First-principles data

formula, space group, system, method, result
ZrAl3-type Pd3In, -, ε_biax = +2% in the (100) plane, DFT (PBEsol), energy relative to the unstrained structure 6.987 meV atom⁻¹; average in-plane stress (σ_xx + σ_yy)/2 (tensile > 0) 3.343 GPa
monoclinic yttrium oxide, "C2/m, #12", [100] axis strained uniaxially by +1.5%, r2SCAN meta-GGA, energy relative to the unstrained structure 1.295 meV atom⁻¹; applied uniaxial stress (σ > 0 for tension) 2.025 GPa